At the PBEsol level, cubic HfSr2SiO6 (Fm-3m, no. 225) shows a ΔH_f of -3.2 eV per atom.
At the SCAN level, LaBiLu2O6 (Pm) (remark: doubtful: it includes the strain energy of another functional's geometry) shows a ΔH_f of -3.1 eV per atom.
At the LDA level, tetragonal Sn4PbSe5 (I4/mmm, no. 139) (remark: doubtful: it includes the strain energy of another functional's geometry) shows a ΔH_f of -0.5 eV per atom.
At the PET-OMat-S (machine-learned potential) level, orthorhombic Ni2CoFeB4 (Pmm2, no. 25) shows a ΔH_f of -0.3 eV per atom.